NH₂/NH-terminated β-Si₃N₄(0001) (6.0 and 6.0 nm⁻², respectively), reaction N-Zr(NH2)2(NMe2)* + NH3 → N-Zr(NH2)3* + HNMe2 (co-reactant's ligand exchange; following N-H* + Zr(NMe2)4 → N-Zr(NMe2)3* + HNMe2 and then N-Zr(NMe2)3* + NH3 → N-Zr(NH2)(NMe2)2* + HNMe2 and then N-Zr(NH2)(NMe2)2* + NH3 → N-Zr(NH2)2(NMe2)* + HNMe2; the grafted Zr is bonded to one N, one NH and one NH2 of the surface), slab area 1.50 nm² per cell / r²SCAN+rVV10 / saddle-point distance R(H···N) of the bond formed in the reaction 1.31 Å / saddle-point distance R(Zr···N) of the bond formed in the reaction 2.41 Å / saddle-point distance R(N···H) of the bond broken in the reaction 1.28 Å / saddle-point distance R(Zr···N) of the bond broken in the reaction 2.31 Å / lower bound on the imaginary frequency of the transition state 1068 cm⁻¹